Calculated properties

* Si(111)-Cl surface with 10.4 nm⁻² of additional adsorbed Cl on top of one Cl per top Si atom, simulation cell with a 1.15 nm² cross-section parallel to the surface: r2SCAN+rVV10 (remark: a rebuilt layer, which a real surface needn't reach; from a provisional projection) ICOHP prior to modification, averaged over the intact Si–Si back bonds of a lifted surface Si that ends up bound to 1 added Cl -5.52 eV, average back-bond ICOHP after modification (intact bonds to Si only, lifted surface Si coordinated to 1 added Cl) -5.41 eV